According to HSE06, the (1 1 0) facet of orthorhombic SrNiIn4 (No. 63) (4.3 Å film) has a calculated band gap of 0.00 eV.